Simulation summary

crystal & space group & system & method & remark & result \\
\hline
one In atom on substrate-free monolayer 1H-MoSe2 with an isolated O_Se point defect in the top Se sublayer & - & where it lands from above & r²SCAN+rVV10 & - & Bader charge of In 0.79 e; shortest In-O distance 2.24 Å \\
bixbyite diindium trioxide & Ia-3, no. 206 & N–Ge complex (NO–GeIn), charge 0, on the In site with 6 O at 2.18 Å, atom: In with 1 N at 2.15 Å and 5 O at 2.15 to 2.26 Å, 2.1 Å from the defect & r2SCAN & - & Bader charge of In (ground state) 1.87 e; change in the Bader charge of In (from the perfect crystal) -0.07 e \\
amorphous InGaZnO4 with 6.9 OH per nm² & - & surface In atom (bonded to 4 O, and to I of the adsorbate; 0.7 Å below the adsorbate-free surface's top heavy atom) beside reacted SiH2I2 (split into SiH2 (on O), I (on Zn) and I (on In)), coverage 0.86 per nm² & r²SCAN on r²SCAN+rVV10 geometries & one small patch, and a learned potential made the glass; the surface is metastable, as it has a lower form; other products may be lower & Bader charge of In (ground state) 1.78 e; Bader charge of In (with the core hole, counting its charge) 2.14 e \\
gaseous isopropoxodimethylindium (InMe2(OiPr)) & - & In atom (bonded to O and 2 C), isolated molecule & r²SCAN on r²SCAN+rVV10 geometries & - & Bader charge of In (ground state) 1.32 e; Bader charge of In (with the core hole, counting its charge) 1.70 e \\
In single atom on pristine 1H-phase MoTe2 monolayer, free-standing & - & where it lands & r²SCAN+rVV10 & - & Bader charge of In 0.55 e; Hirshfeld moment of In 0.03 μB; net spin moment 1 μB; shortest In-Te distance 3.14 Å \\
additional indium atom in the amorphous Al3O3N matrix & - & charge +1, mean over cells & r2SCAN & a learned potential made the glass & Bader charge of In (at the transition state of migration) 0.66 e; net spin moment (at the transition state of migration) 0 μB; distance from In to its nearest atom (at the transition state of migration) 2.13 Å; strain energy of the glass (at the transition state of migration) 4.80 eV \\
interstitial In atom in a-SiO2 with an OH:Si ratio of 1:6 & - & charge +1, mean over cells & r2SCAN & the glass is a bond-switching model & Bader charge of In (at the transition state of migration) 0.91 e; net spin moment (at the transition state of migration) 0 μB; distance from In to its nearest atom (at the transition state of migration) 2.49 Å; strain energy of the glass (at the transition state of migration) 0.61 eV \\
(2×2)-O/Ru(0001) (0.25 ML, hcp hollow) & - & In atom (in CH3In; bonded to C, and to 3 Ru of the surface) of reacted InMe3 (split into CH3In (on Ru) and 2 × CH3 (on Ru)), coverage 0.99 per nm² & r²SCAN on r²SCAN+rVV10 geometries & other products may be lower & Bader charge of In (ground state) 0.89 e; Bader charge of In (with the core hole, counting its charge) 0.91 e; adsorbate's gain of Bader electrons with the core hole (which overstates the charge transfer) 0.98 \\
one In atom on free-standing monolayer 1T-PtSe2 with two Se vacancies, one in each face and as close as they can be & - & where it lands & r²SCAN+rVV10 & - & Bader charge of In 0.53 e; Hirshfeld moment of In 0.05 μB; net spin moment 1 μB; shortest In-Pt distance 2.92 Å \\
zinc-blende InP & F-43m & vacancy of P, charge +3, atom: In with 3 P at 2.49 Å, 3.1 Å from the defect & r2SCAN & - & Bader charge of In (ground state) 0.76 e; change in the Bader charge of In (from the perfect crystal) -0.06 e \\
amorphous SiO2 with 4.1 OH per nm² & - & In atom (bonded to 3 Cl, and to O of the surface) of intact adsorbed InCl3, coverage 0.69 per nm² & r²SCAN on r²SCAN+rVV10 geometries & one small patch, and a learned potential made the glass; the surface is metastable, as it has a lower form & Bader charge of In (ground state) 1.69 e; Bader charge of In (with the core hole, counting its charge) 2.08 e; adsorbate's gain of Bader electrons with the core hole (which overstates the charge transfer) 0.11 \\
In atom adsorbed on free-standing graphene containing a divacancy with 4 O-for-C substitutions around its edge & - & where it lands & r²SCAN+rVV10 & - & Bader charge of In 0.86 e; shortest In-O distance 2.55 Å \\